First-principles data

Crystal & Case & Method & Remark & Clamped-ion elastic constant C33 [GPa] \\
\hline
cation-deficient wurtzite Zn0.67Mg0.33O with 2.08% of cation sites vacant to compensate Sn on 2.08% of cation sites & stress-free, one quasi-random Zn30Mg16SnO48 cell, single domain & r²SCAN+rVV10 & linear only in small strains & 282 \\
polar orthorhombic ZrO2 (space group 29) with cation-site Sr at 3.12% and compensating O vacancies on 1.56% of the O sublattice & (001) film at -3% biaxial strain, one quasi-random Zr31SrO63 cell, single domain, axis 1 the long one and 3 along the polarization as counted from fluorite & r²SCAN+rVV10 & - & 430 \\
wurtzite AlN with Sc on 33.3% of the cation sites & (0001) film at +3% biaxial strain, one quasi-random Al32Sc16N48 cell, single domain & r²SCAN+rVV10 & - & 328 \\
wurtzite AlN with Mg on 16.7% of the cation sites and Ti on 16.7% of the cation sites & (0001) film at +3% biaxial strain, one quasi-random Al32Mg8Ti8N48 cell, single domain & r²SCAN+rVV10 & - & 348 \\
polar orthorhombic ZrO2 (space group 29) with cation-site Er at 6.25% and compensating O vacancies on 1.56% of the O sublattice & (001) film at -2% biaxial strain, one quasi-random Zr30Er2O63 cell, single domain, axis 1 the long one and 3 along the polarization as counted from fluorite & r²SCAN+rVV10 & - & 436 \\
antimony-doped wurtzite GaN (33.3% of cation sites) & stress-free, one quasi-random Ga32Sb16N48 cell, single domain & r²SCAN+rVV10 & - & 321 \\
polar orthorhombic Hf0.5Zr0.5O2 (space group 29) with cation-site Ba at 6.25% and compensating O vacancies on 3.12% of the O sublattice & (111) film at +2% biaxial strain, one quasi-random Hf15Zr15Ba2O62 cell, single domain, axis 1 the long one and 3 along the polarization as counted from fluorite & r²SCAN+rVV10 & the polar phase is strongly distorted & 418 \\
polar orthorhombic (Pca21) ZrO2 with La on 12.5% of the cation sites, Si on 6.25% of the cation sites and compensating vacancies on 3.12% of the O sites & stress-free, one quasi-random Zr26La4Si2O62 cell, single domain, axis 1 the long one and 3 along the polarization as counted from fluorite & r²SCAN+rVV10 & the polar phase is strongly distorted & 396 \\